At the r²SCAN+rVV10 level, K3LiCaCl6 in R-3c shows a formation energy of -2.38 eV/atom. At the HSE06 level, Pb5O8 in R-3m shows a formation energy of -0.83 eV/atom.